DFT results

cubic perovskite KCuF3; SCAN; N(E) within ~0.2 eV of E_F 0.347 states/eV per atom
orthorhombic NbV3C2N2 (Pmm2, no. 25); PET-MAD-S 1.6 (machine-learned potential); lowest ω_opt(Γ) (< 0 if imaginary) 228.9 cm-1
Sr3ZrHf2O9 (P4/mmm), +1.5% biaxial strain in the (001) plane; GGA-PBEsol; cell parameter a 4.175 Å; c lattice constant 12.27 Å; D_calc 6.638 g/cm3; average nearest-neighbor distance 2.236 Å; distance from oxygen to the closest atom in its first coordination shell 2.040 Å; longest O–neighbour distance in the first coordination sphere 2.088 Å
trigonal HfMoCN (P3m1, no. 156), -3% biaxial strain parallel to (0001); GGA-PBEsol; N(E) within ~0.2 eV of E_F 0.347 states/eV per atom; average electron speed at the Fermi level 3.703 10⁵ m/s; elastic strain energy 45.99 meV atom⁻¹; average in-plane stress (σ_xx + σ_yy)/2 (tensile > 0) -23.04 GPa
monoclinic Ni5Te8 (C2/m, no. 12); GGA-PBE; N(E) within ~0.4 eV of E_F 0.613 states/eV per atom
orthorhombic BaSrZr2O6 (Amm2, no. 38), strained +2.25% in shear between [100] and [010]; GGA-PBEsol; average nearest-neighbor distance 2.212 Å; distance from barium to the closest atom in its first coordination shell 2.900 Å; longest Ba–neighbour distance in the first coordination sphere 3.035 Å
trigonal Cd2HgZnS4 (P3m1, no. 156), -1.6% biaxial strain parallel to (0001); PBE+D3(BJ); electron band mass 0.09 m_0
monoclinic Ge2Pb5C (Pm, no. 6); GGA-PBE; cell volume per atom 29.0 Å³/atom
tetragonal Pt4AgAuIn2 (P4/mmm, no. 123); PET-OMat-S (machine-learned potential); E_f -0.32 eV/atom
tetragonal BaSrF4 (P4/nmm, no. 129), +1% biaxial strain parallel to (001); GGA-PBEsol; static relative permittivity 8.2
Ta2RuNiSi2 (R-3m); PET-OMat-S (machine-learned potential); cell volume per atom 16.6 Å³/atom
orthorhombic NbSnReWS8 (Pmm2, no. 25); r²SCAN+D3(BJ); N(E) within ~0.4 eV of E_F 0.323 states/eV per atom